When RbTlPuF6 [No. 163] is calculated with r²SCAN+U, the 6d orbital population per Pu atom (occupied states) is 1.2, the DOS-weighted average of E − E_VBM over occupied Pu 6d states is -3.77 eV, the 5f orbital population per Pu atom (occupied states) is 4.7, the DOS-weighted average of E − E_VBM over occupied Pu 5f states is -1.21 eV, the 2p orbital population per F atom (occupied states) is 5.5 and the DOS-weighted average of E − E_VBM over occupied F 2p states is -3.09 eV.
When Pb6Se5 [No. 12] is calculated with r²SCAN+rVV10, the 6s orbital population per Pb atom (occupied states) is 1.9, the barycentre of the filled part of the Pb 6s band referenced to the Fermi energy is -8.35 eV, the 6p orbital population per Pb atom (occupied states) is 1.7, the 4p orbital population per Se atom (occupied states) is 4.5 and the barycentre of the filled part of the Se 4p band referenced to the Fermi energy is -3.27 eV.
When perovskite TlCrO3 is calculated with r²SCAN+U, the 2p orbital population per O atom (occupied states) is 5.0 and the DOS-weighted average of E − E_VBM over occupied O 2p states is -3.21 eV.
We ran DFT (r2SCAN) on Mg6Pd2Sn [No. 71] and found that its 4d orbital population per Pd atom (occupied states) is 9.7, its barycentre of the filled part of the Pd 4d band referenced to the Fermi energy is -3.44 eV, its 5s orbital population per Sn atom (occupied states) is 1.8, its barycentre of the filled part of the Sn 5s band referenced to the Fermi energy is -7.78 eV, its 5p orbital population per Sn atom (occupied states) is 4.1 and its barycentre of the filled part of the Sn 5p band referenced to the Fermi energy is -2.93 eV.